Task: estimate the rev-vdW-DF2//r2SCAN+rVV10 result for bis(ethylcyclopentadienyl)ruthenium adsorbed on a full inhibitor layer of (3-aminopropyl)triethoxysilane (bound by APTES + H* → SiC7H18NO2* + C2H6O; 1.4 per nm²), less one molecule per cell, on amorphous SiO2 with 4.1 OH per nm² (1.45 nm² cell) (remark: not checked against measurements; one patch of a glass that a learned potential made; the slab has a lower form).
Answer: non-dissociative adsorption energy (negative if bound) -1.08 eV